Computed values

Task: estimate the HSE06 result for HfCu2Rb2S4 (C222).
Answer: atomic volume 25.0 Å3/atom